First-principles data

| Crystal | Space group | System | Theory | Remark | Result |
|---|---|---|---|---|---|
| perovskite CaTiO3 with 2 Er for Ti and 1 O vacancy in 8 formula units | - | lowest arrangement found, stress-free, space group P1 | GGA-PBEsol | not checked against measurements | lowest optical phonon frequency at q = 0 (39-atom cell, no non-analytic correction) 68 cm^-1; ω_max(Γ) (optical modes, 39-atom cell, no LO-TO splitting) 789 cm^-1 |
| oxygen vacancy (V_O) close to the interface between amorphous La2O3 and amorphous SiO2 | - | interface 2, depth 1.5 Å into a-SiO2, CN(La) = 1, CN(Si) = 2 | HSE06 | one site in one model; this method missed its lab check | isotropic 29Si hyperfine parameter at the most spin-polarized atom in charge state +1 -843.0 MHz |
| cubic Sc2O3 | Ia-3 | (Zr_Sc + V_O) complex, lowest-energy structure taken separately for each charge | r²SCAN | not checked against measurements | minimum principal component of the elastic dipole tensor, charge state +1, Fermi level at the valence band maximum (positive for expansion) 0.9 eV; intermediate principal component of the defect elastic dipole in charge state +1, Fermi energy at the valence-band maximum, positive for a defect that expands the host 2.4 eV; P_max(q = +1, EF = E_VBM), largest eigenvalue of the elastic dipole tensor (positive = expansion) 3.1 eV |
| amorphous Ga-Zn oxide (Ga:Zn = 2:1) | - | O atom (bonded to 2 Ga; 3.50 Å from the defect) at an O vacancy (charge 0; the missing O was bonded to 2 Ga and 1 Zn; nearest metals Ga at 1.2 Å, Ga at 1.5 Å, Zn at 2.7 Å, Ga at 3.5 Å and Zn at 3.6 Å) | HSE06 on r2SCAN geometries | such values missed their lab check; a learned potential made the glass; includes a lasting rearrangement of the glass | NQCC C_Q for ¹⁷O -5.29 MHz |
| bare AlN(10-10) | - | surface N atom (bonded to 4 Al; 0.1 Å below the adsorbate-free surface's top heavy atom) beside reacted MoF6 (split into F4Mo (on Al and N) and 2 × F (on Al)), coverage 1.08 per nm² | PBEsol ΔSCF on r2SCAN+rVV10 geometries | its lab check passed, but had no case like this; other products may be lower | N 1s BE (vs. E_vac of the adsorbate-free surface, one-point calibration to experiment) 401.19 eV; N 1s core-level shift with respect to the substrate line -0.16 eV |
| zinc blende GaN with Ca on 33.3% of the cation sites and Nb on 16.7% of the cation sites | - | stress-free, one quasi-random Ga24Ca16Nb8N48 cell | r²SCAN | not checked against measurements | relative energy (wurtzite phase = 0) 46.4 meV per formula unit |
| amorphous 10:1:1 indium-gallium-zinc oxide | - | O atom (bonded to 4 In; 3.34 Å from the defect) at an O vacancy (charge 0; the missing O was bonded to 2 In and 1 Ga; nearest metals Ga at 1.5 Å, In at 1.6 Å, In at 2.3 Å, In at 3.2 Å and In at 3.5 Å) | r²SCAN | such values missed their lab check; a learned potential made the glass | NQCC C_Q for ¹⁷O 0.76 MHz; ηQ 0.22 |
| amorphous InZnO_x (In/Zn = 1/5) | - | O atom (neighbours Zn at 1.91 Å (which has 4 O), Zn at 1.92 Å (4 O), Zn at 1.95 Å (4 O), Zn at 2.49 Å (5 O); 2.72 Å from the defect) at interstitial H (charge -1; as H on metal; nearest metals Zn at 1.6 Å, Zn at 1.9 Å, Zn at 2.1 Å, Zn at 3.0 Å and Zn at 3.1 Å) | r²SCAN | such values missed their lab check; a learned potential made the glass; usually not the lowest form at this charge | NQCC C_Q for ¹⁷O -3.83 MHz; ηQ 0.68 |
| bare CaO(100) | - | reaction Ca* + 2 HCOOH(g) → Ca vacancy holding 2 H + Ca(HCOO)2(g) at a top Ca atom (originally bonded to 5 O), 1.37 nm² cell | ωB97M-V//r2SCAN+rVV10 | r2SCAN+rVV10 missed its lab check on which materials etch | total reaction energy per atom removed -0.13 eV |
| baddeleyite (ZrO2) | - | Se_O center, charge +3, spin 1/2, on the O site with 3 Zr at a mean 2.09 Å, about C1 symmetry, nucleus: O with 1 Se at 2.04 Å and 3 Zr at 2.15 to 2.35 Å, 2.04 Å from the atom with the most spin | r2SCAN on HSE06 geometries | this charge is never the stable one | ¹⁷O NQCC -5.12 MHz; ∫(ρ↑ − ρ↓) dV over the atom's Voronoi cell 0.108 electrons |
| amorphous InZnO_x (In/Zn = 1/2) | - | In atom (bonded to 5 O; to 4 O without the defect; 3.88 Å from the defect) at interstitial H (charge -1; as a hydroxyl; nearest metals Zn at 2.4 Å, Zn at 2.4 Å, In at 2.6 Å, In at 2.7 Å and Zn at 2.7 Å) | HSE06 on r2SCAN geometries | such values missed their lab check, which had only other elements; a learned potential made the glass; it may ionize in a larger cell; metals trap two of the electrons, and in HSE06 such forms are almost never as stable as charge +1; includes a lasting rearrangement of the glass | ¹¹⁵In C_Q 249 MHz |
| pristine Ni(111) | - | ordered monolayer of the sulfonic acid C4H10O3S (R-SO3H → RSO3* + ½ H2, R = butyl), coverage 3.85 molecules nm⁻², 1 per surface cell | rev-vdW-DF2 | this kind of calculation missed its lab check | coating thickness t (highest atom of the surface before coating to highest atom of the monolayer, H ignored) 6.7 Å |
| aqueous [Hf(C2H4NO2)(OH)2(H2O)3]⁺ | - | pentagonal bipyramidal, singlet, ligand bound by 1 amine N and 1 carboxyl O; ligand, in any protonation state: glycinate | B3LYP-D4/C-PCM with no outer waters | - | distance from the Hf center to the coordinated carboxyl oxygen 2.145 Å; Hf-N(amino) bond length 2.353 Å; Hf–OOH distance 1.999 Å; d_min(Hf–OH2) 2.263 Å; largest Hf–Ow bond distance 2.331 Å |
| W vacancy (V_W) close to the interface between h-BN and the underlying monolayer WSe2 | - | 3.2 Å deep in single-layer WSe2 (interface 2), Se-coordinated site, CN = 6 | HISS | one site in one model; includes a wider rearrangement of the stack; not converged with the cell's size; the same calculation in HSE06 missed its lab check | (+1/0) charge transition level above the VBM of monolayer WSe2 0.03 eV |
| alpha-AlF3 | R-3c | C on F's site | DD-RSH-CAM | - | most positive stable charge 5 e |
| Ge–O bond cleavage in Ge(OH)3-OGe(OH)3 (a cluster model of GeO2) by H3PO4 in aqueous solution | - | associative pathway, 2 additional explicit waters, etchant concentration 1 mol/L | r2SCAN-D4/SMD//B3LYP-D4 | this method missed its lab check; the change with temperature is unreliable | common logarithm of the transition-state theory (TST) rate per bond per second in 1 molar etchant at 80 °C 8.2; common logarithm of the transition-state theory (TST) rate per bond per second in 1 molar etchant at 160 °C 7.0 |